Computed values

We ran PBE+D3(BJ) on monoclinic SnTe<sub>4</sub>Zr in P2/m, #10 (+1% uniaxial strain parallel to [001]) and found that its maximum distance from Te to its first-shell neighbors is 3.060 Å and its mean transverse normal strain is -0.354 %.

We ran DFT (PBE) on monoclinic Cr<sub>3</sub>Te<sub>4</sub> (-2% equibiaxial strain in (010)) and found that its maximum distance from Te to its first-shell neighbors is 2.843 Å and its ε<sub>⊥</sub> (normal to the (010) plane) is 1.587 %.

When monoclinic Ge<sub>6</sub>SeSnTe<sub>6</sub> in Cm, #8 (+4.5% uniaxial strain parallel to [100]) is calculated with DFT (PBE), the maximum distance from Te to its first-shell neighbors is 3.441 Å.

We ran rev-vdW-DF2 on orthorhombic MoTe<sub>8</sub>V<sub>2</sub>W in Pmm2, #25 (-1.5% equibiaxial strain in (010)) and found that its maximum distance from Te to its first-shell neighbors is 2.741 Å and its ε<sub>⊥</sub> (normal to the (010) plane) is 1.173 %.